Calculated properties

According to HSE06, the (10-13) surface of 1T-SnSe2 [P-3m1] (ending in Se over Se, Sn and Se, from the bulk band edges) has an ionization energy of 6.8 eV.
According to r2SCAN, the monoclinic Zr8ON2(110) surface [C2/m] (terminated by a half-occupied layer of O, with Zr beneath) has a shift of the outer O atoms toward the vacuum, relative to the slab midplane of -0.20 Å.
At the r2SCAN+rVV10 level, monoclinic InAlSe3 [C2/m] shows an exfoliation energy of 17.3 meV Å⁻², an E_exfoliation of 44 meV/atom, an ionization potential of the 2D sheet of 6.65 eV and a χ (monolayer) of 4.99 eV.
According to r2SCAN+U, the (01-12) surface of CaCrF6 [R-3] (ending in F over 2 F) has a shift of the outer F atoms toward the vacuum, relative to the slab midplane of 0.03 Å.
According to r2SCAN, the half-Heusler TmNiBi(100) surface (Ni-terminated, with TmBi beneath) has a workfunction of 3.4 eV.
At the r2SCAN level, the orthorhombic NaGe3P3(110) surface [Pmc21] (P-terminated, with Na beneath) shows an energy of occupied surface states above the valence band maximum of 0.19 eV, an energy separation of unfilled surface states below the conduction-band bottom of 0.27 eV and an isotropic surface stress f (tensile positive) of 0.7 N/m.
At the HSE06 level, interstitial phosphorus (P_i) in chalcopyrite Ga2AsP shows a charge-state transition level (1+/0) referenced to the VBM of 0.98 eV, a charge-state transition level (1+/0) under the CBM of 1.07 eV, a charge-state transition level (0/1−) referenced to the VBM of 1.02 eV and a charge-state transition level (0/1−) under the CBM of 1.03 eV.
At the r2SCAN with HSE06 band edges level, a tungsten vacancy (V_W) in Aurivillius-phase Bi2W2O9 [Pbcn] shows a N_unpaired (q = +2) of 0.00, a N_unpaired (q = +1) of 1, a N_unpaired (q = 0) of 0.00, a N_unpaired (q = -1) of 1, a N_unpaired (q = -2) of 0.00 and a N_unpaired (q = -3) of 1.
At the r2SCAN with HSE06 band edges level, a silicon vacancy (V_Si) in triclinic Ge5Si11 [P1] (Wyckoff position 1a (1.0, 0.5, 0.5)) (remark: further charges may be stable) shows a N_unpaired (q = 0) of 0.00 and a N_unpaired (q = -1) of 1.
According to r2SCAN+U+rVV10, the orthorhombic (NH4)2VOF4(100) surface [Pna21] (terminated by a half-occupied layer of H, with NH2 (out of NH2V), O, 2 F (out of HF2), H (out of HF2), V (out of NH2V), H, H, a half-occupied layer of H and H beneath) has a theoretical surface band gap of 1.84 eV.
According to HSE06, the lanthanum-yttrium pair (La_Hf–Y_Hf) in monoclinic hafnium dioxide [P21/c] (remark: the host may rearrange around La_Hf–Y_Hf(+1); a lower state of La_Hf–Y_Hf(+1) may be missing) has a total spin moment for q = +1 of 1 μ_B.
According to HSE06, the vacancy-vacancy pair (V_O–V_O) in alpha-stannous oxide [P4/nmm] has a metastable charge-state transition level (2+/1+) referenced to the VBM of 0.27 eV, a metastable charge-state transition level (2+/1+) under the CBM of 0.34 eV, a metastable charge-state transition level (1+/0) referenced to the VBM of 0.24 eV and a metastable charge-state transition level (1+/0) under the CBM of 0.37 eV.